DFT results

DD-r²SCAN run on gallium nitride, interstitial Pt (Pt_i), lowest formation energy configuration for each q (remark: not checked against measurements) finished: Ω_rel at q = 0 = 22.5 Å^3, slope of the defect formation energy versus biaxial strain in the (001) plane (tensile positive) for charge state 0 = -494 meV/%, strain sensitivity of the defect formation energy under [100] uniaxial tensile stress, signed minimum over orientations (q = 0) = -198 meV/%, strain derivative of the defect formation energy for uniaxial stress along [100] (tensile strain positive), charge state 0, maximum over defect orientations = -103 meV/%
DFT (r2SCAN) run on nickel monoaluminide [Pm-3m], uniaxial deformation normal to the (100) planes, Poisson effect suppressed (remark: run without spin, though a magnetic state lies lower at the highest stress) finished: stored elastic energy at 18% elongation = 184.4 meV atom⁻¹
r²SCAN+rVV10 run on tetragonal (P42/nmc) HfO2 with Sc on 6.25% of the cation sites and compensating vacancies on 1.56% of the O sites, clamped to the polar phase's (111) plane at 0% biaxial strain, in its own lowest orientation, one quasi-random Hf30Sc2O63 cell (remark: the tetragonal cell is distorted, and is tetragonal only on average) finished: Bader charge of Sc (average) = 2.12 e, Bader charge of Hf (average) = 2.73 e, Bader charge of O (average) = -1.37 e
r²SCAN + one-dimensional multiphonon theory with HSE06 coupling run on silicon, Au on a lattice site paired with Sb on a lattice site (Au_Si–Sb_Si), N↑ − N↓ equivalent to 2 μB at q = 0 and 1 μB at q = -1 (remark: the spin is unsure; the carrier changes its orbital on the way; from an extrapolated curve; such values missed their lab check badly, and real capture can be far faster) finished: direct multiphonon-emission cross section for conduction-band electron capture at room temperature, q = 0 = 4.1e-16 cm²
DFT (r2SCAN) run on Al at the Σ7 (21-30)[0001] symmetric tilt grain boundary in hcp Ru, substituting for Ru 1.1 Å from the boundary plane, one solute atom per 0.61 nm² (remark: this method missed its lab check) finished: segregation energy relative to a substitutional site in bulk Ru (negative = favorable segregation) = -0.36 eV
r²SCAN+rVV10//rev-vdW-DF2 run on atomic H adsorbed on Al/Sc-terminated Al3Sc(111) precovered with 6.9 H per nm², cell cross-section 2.03 nm^2 (remark: the same calculation in rev-vdW-DF2 missed its lab check on clean surfaces; the search may have missed a lower arrangement of the layer) finished: formation energy w.r.t. H2 gas = -0.25 eV
ωB97M-V/SMD//B3LYP-D4 with no outer waters run on [In(C4H4NO2)(H2O)5]²⁺ dissolved in water, octahedral, singlet, ligand bound by 1 amide N; ligand, in any protonation state: succinimidate finished: Wiberg bond order from In to the ligand's amide N = 0.45, minimum In–water Wiberg bond order = 0.30, largest In–O(water) Wiberg bond index = 0.33
ωB97M-V//r²SCAN+rVV10 run on amorphous Si3N4, surface groups: 4.3 NH2/nm² + 4.3 NH/nm², reaction [C5H7O2]* + Hf(OtBu)4 → OtBu* + [C5H7O2]Hf(OtBu)3 (Hf(OtBu)4 = tetrakis(tert-butoxo)hafnium) at a full inhibitor layer of acetylacetone (enol) (bound by Hacac + NH2* → C5H7O2* + NH3; 3.4 per nm²), simulation cell cross-section 1.16 nm² (remark: not checked against measurements; crowded by its periodic images; from a constrained structure, not a true saddle; its edge-sharing tetrahedra may be unusually reactive; one patch of a glass that a learned potential made; the slab has a lower form) finished: E_TS − E_IS, with the adsorbed state as initial state (IS) = 6.98 eV
r²SCAN molecular dynamics run on silica, primary O recoil, alpha-quartz phase, 2 bonds to silicon, simulation cell of 180 atoms at 0 K, initial velocity roughly 3° from straight away from a bond partner, 43° from head-on to a bonded neighbour and 109° from c, Si atom 1.2 Å forward along the launch line and 1.1 Å off it, one run with recoil energy 18.8 eV finished: recoil atom kinetic energy after 2.99 fs = 14.65 eV, recoil atom kinetic energy after 3.74 fs = 12.93 eV, recoil atom kinetic energy after 6.16 fs = 9.76 eV, recoil atom kinetic energy after 9.03 fs = 8.92 eV, recoil atom kinetic energy after 12.18 fs = 7.10 eV, recoil atom kinetic energy after 19.38 fs = 3.85 eV
DFT (r2SCAN) run on amorphous In-Ga-Zn oxide (In:Ga:Zn = 4:2:3), O atom (bonded to 1 In, 1 Ga and 2 Zn; 3.10 Å from the defect) at interstitial H (charge -1; as a hydroxyl; nearest metals Zn at 2.4 Å, Zn at 2.6 Å, Ga at 2.7 Å, In at 2.8 Å and In at 2.8 Å) (remark: not checked against measurements; a learned potential made the glass; metals trap two of the electrons, and in HSE06 such forms are almost never as stable as charge +1; without the cell's charged background, about 0.2 eV higher per unit of positive charge; with the core hole its sign may differ) finished: ΔE_B(O 1s, initial state) with respect to the pristine-film O average = 0.25 eV, defect-induced initial-state shift in the O 1s binding energy of the same atom = 0.15 eV
rev-vdW-DF2//r²SCAN+rVV10 run on bare Cu(111), (cyclopentadienyl)tris(dimethylamido)hafnium adsorbed on a full inhibitor layer of pyridine (bound by pyridine → C5H4N* + ½ H2; 4.7 per nm²), less one molecule per cell,, 1.48 nm² cell (remark: not checked against measurements) finished: adsorption energy of the intact molecule, negative when bound = -0.73 eV
RPBE on r²SCAN+rVV10 geometries run on a shorted capacitor of wurtzite Al0.75Sc0.25N (0001) between Ti-ended TiB2(0001) electrodes, 8 cation planes thick, ordered alloy with zigzag chains of the rarer cation, AlB2-type TiB2 strained to fit the film, abrupt single-domain model (remark: not checked against measurements; the electrode is strained by up to 6.8%) finished: out-of-plane internal field E_int in the film (positive if parallel to the polarization) = 2.3 MV/cm
RPBE-D3//r²SCAN+rVV10 run on AlMe2Cl adsorbed on bare bixbyite Y2O3(111), coverage 0.52 per nm², intact (remark: not checked against measurements; partly dissociated, with a bond stretched by over 18%) finished: adsorption energy relative to ½ [AlMe2Cl]2 = -2.52 eV
ωB97M-V//ωB97X-D3(BJ) run on gas-phase dissociation nBuSH⁻ (in loosely held pieces) → CH3CH2CH2CH2S⁻ + H, parent molecule: 1-butanethiol (remark: not checked against measurements; the ion is at best metastable) finished: ΔE of dissociation at 0 K = 1.12 eV
B2GP-PLYP-D3(BJ)//ωB97X-D3(BJ) run on Br⁻ + SbH2⁺ ion-pair channel of gas-phase SbH2Br under electron impact (remark: not checked against measurements) finished: reaction threshold energy from thermochemistry at 0 K = 8.04 eV
RPBE run on silver cluster (n = 5) on a bare TiC(100) substrate, most stable structure located, not reacted with the substrate (remark: the same calculation in r2SCAN+rVV10 missed its lab check) finished: energy per atom to break the cluster up completely into isolated adatoms on the surface = 0.48 eV, single-atom removal energy, referenced to an isolated adatom on the surface = 0.47 eV, ΔE per atom relative to bulk metal = 0.51 eV, average energy per atom needed to remove all atoms of the cluster from the surface to vacuum as free atoms = 1.50 eV, energy required to break up into separate 3- and 2-atom clusters on the surface = 0.54 eV
DFT (r2SCAN) run on interstitial H near the interface of SiO2 on the polar faces of 4H-SiC (model 3), 5.0 Å into the 4H-SiC from interface 1, the Si face, (0001), of 4H-SiC against SiO2, bonded to 1 C + 1 Si at charge +1, bonded to 4 Si at charge -1, Fermi level at the VBM of 4H-SiC, against H2 molecules (remark: one site in one model; not checked against measurements) finished: defect formation energy in charge state +1 = 0.88 eV, defect formation energy in charge state 0 = 3.00 eV
hybrid DFT (HSE06) run on 4H-SiC [P63mc], vacancy of C, 4H polytype, charge -1, spin 1/2, on the quasi-cubic site of C, about Cs symmetry, nucleus: C with 4 Si at 1.87 to 1.95 Å, 3.54 Å from the atom with the most spin, mean of 2 alike finished: principal ¹³C hyperfine coupling constant of smallest magnitude = 18.3 MHz, ¹³C hyperfine tensor eigenvalue with the second-largest absolute value = 18.6 MHz, A(¹³C) principal value (largest in magnitude) = 28.1 MHz, core polarisation term of the ¹³C isotropic HFCC = -3.05 MHz
CCSD(T)//ωB97X-D3(BJ) run on dissociative electron attachment to gas-phase OF producing O⁻ and F (remark: not checked against measurements) finished: reaction threshold energy from thermochemistry at 0 K = 0.73 eV
PBE0-D3(BJ)//ωB97X-D3(BJ) run on gas-phase reaction Si(CH3)3(N(CH3)2) + Si(OH)2(OSiH3)2 → Si(CH3)3(OSi(OH)(OSiH3)2) + HN(CH3)2, second reactant: a molecular model of a geminal silanol; surface modeled: silica (remark: not checked against measurements) finished: enthalpy of reaction at 298 K = -73.6 kJ mol⁻¹
rev-vdW-DF2 run on F* + Si3H8* → HF* + SiH3SiH2SiH2* on Si-terminated Mo3Si(110) (remark: this method missed its lab check) finished: activation energy relative to the separately adsorbed reactants = 1.60 eV
r²SCAN+rVV10 run on unsupported (100) nanosheet comprising 6 cationic layers of orthorhombic Pca21-ZrO2, bulk P along [001], NH3 surface density of 1 per 26 Å² on each of the two faces (remark: not checked against measurements) finished: average bond distance in metal layer 1 counting inward from the surface (mean of top and bottom) = 2.133 angstrom, average bond distance in metal layer 2 counting inward from the surface (mean of top and bottom) = 2.140 angstrom, average bond distance in metal layer 3 counting inward from the surface (mean of top and bottom) = 2.145 angstrom
DFT (r2SCAN) run on (0001)-oriented tungsten carbide surface [P-6m2], WC structure, slab thickness 17.0 Å, relaxed in a 1×1 cell, interlayer spacing 1.42 Å at the cut, C and W terminations on opposite surfaces, C-terminated side, W at a depth of 1.08 Å from the outermost atom finished: outward displacement from the ideal bulk position = 0.06 angstrom, in-plane displacement from the bulk position = 0.00 angstrom, Bader effective charge Q = 1.60 e, d_min(W-C) = 1.999 angstrom
harmonic transition-state theory on optB88-vdW//rev-vdW-DF2 run on surface dissociation step CH2NCH* + * → CH2NC* + H* on Ni/Si-terminated NiSi(111) (remark: the same calculation in rev-vdW-DF2 missed its lab check on barriers) finished: log10 of the forward rate constant in s⁻¹ at 200 °C = 2.3, log10 of the forward rate constant in s⁻¹ at 300 °C = 4.2, log10 of the forward rate constant in s⁻¹ at 400 °C = 5.6, 300 °C reverse rate constant per site at unit coverages, log10(k/s⁻¹) = 4.4